{"formula": "Ta(CH3OH)(CH3O)N adsorbed on N-terminated ε-TaN(10-11)", "xc": "rev-vdW-DF2", "d_min(Ta–N), adsorbate Ta to surface N [Å]": 2.23, "minimum Ta(ads)-Ta(surf) bond distance [Å]": 2.71, "d_min(O–Ta), adsorbate O to surface Ta [Å]": 2.14, "d_min(N–Ta), adsorbate N to surface Ta [Å]": 2.06, "longest Ta–O bond in the adsorbed species [Å]": 2.14, "longest C–O bond in the adsorbed species [Å]": 1.46}